Simulation summary

compound & symmetry & method & remark & E$_{form}$ [eV atom⁻¹] & observed \\
\hline
CoAuIn & No. 74 & r²SCAN & - & 0.03 & - \\
SiGe$_3$N$_4$O$_2$ & No. 1 & r2SCAN+rVV10 & doubtful: it includes the strain energy of another functional's geometry & -1.03 & - \\
Cs$_4$Sn$_2$Cl$_4$IBr$_3$ & No. 38 & HSE & doubtful: it includes the strain energy of another functional's geometry & -1.58 & - \\
Ni$_5$CuAl$_4$ & No. 123 & GGA-PBEsol & - & -0.56 & - \\
Ag$_2$Ga$_2$S$_3$Se & No. 160 & MACE-MPA-0 (machine-learned potential) & doubtful: it includes the strain energy of another functional's geometry & -0.10 & - \\
Zr$_{12}$AlSi$_5$C$_6$ & No. 189 & r²SCAN & - & -0.86 & - \\
HfCuSi & No. 62 & SevenNet-0 (machine-learned potential) & - & -0.61 & - \\
Mg$_3$Al$_2$O$_6$ & No. 160 & HSE & doubtful: it includes the strain energy of another functional's geometry & -2.88 & - \\
MnAl$_6$Sn$_2$ & No. 189 & LDA & - & -0.04 & - \\
rock-salt MoN & - & SevenNet-0 (machine-learned potential) & - & -0.20 & MoN (phase not stated): formation enthalpy = -0.363 eV/atom \\
TiNi$_5$ & No. 65 & PET-OMat-S (machine-learned potential) & - & -0.30 & - \\
fluorite-type SrCl$_2$ & No. 225 & vdW-DF3-opt1 & - & -2.76 & formation enthalpy = -829 kJ/mol, or -2.86 eV/atom (298 K) \\
Co6Zn3Al2Ga & Cmmm & r²SCAN & - & -0.17 & - \\
Pt2NiCoAl6 & P3m1 & optPBE-vdW & - & -0.76 & - \\
ordered TiTe$_{1.25}$S$_{0.75}$ & No. 8 & r2SCAN+rVV10 & doubtful: it includes the strain energy of another functional's geometry & -1.10 & - \\
Zr$_4$N$_3$ & No. 65 & PET-MAD-S 1.6 (machine-learned potential) & - & -1.75 & - \\